DFT results

| Crystal | Space group | System | Method | Result |
|---|---|---|---|---|
| CaGeP2O8 | C2/c | neutral P interstitial, 48-atom cell | GGA-PBEsol | net spin magnetisation per cell 1 μ_B; largest on-site spin moment 0.242 μ_B |
| ordered InP0.5Sb0.5 | P21/m, no. 11 | (0 1 0) face, 8.3 Å film | GGA-PBEsol | computed energy band gap 0.00 eV |
| MnCrTa4 | P4/mmm, no. 123 | - | MS-B86bl | average DOS within approximately ±0.4 eV of the Fermi level 0.736 states/eV per atom |
| Heusler Co2MnSi | - | Be_Co center, 1 in 16 | r²SCAN | a 5.578 Å; mean distance between the dopant and its 8 nearest neighbours 2.402 Å; volume change per atom -0.338 % |
| Ga3IrScY2Ge2 | Amm2, no. 38 | - | HSE | average DOS within approximately ±0.4 eV of the Fermi level 0.222 states/eV per atom |
| NiCaPN | P4/nmm, no. 129 | (1 0 0) face, 9.0 Å film | r²SCAN | E_vac − EF 3.30 eV |
| FeTlF6 | R-3, no. 148 | neutral F_i center, 32-atom cell | evGW0@r2SCAN | computed HOMO-LUMO gap 3.586 eV |
| In2Al3As5 | Cm | (010) surface, 4.1 Å film | r²SCAN | electron affinity 3.55 eV |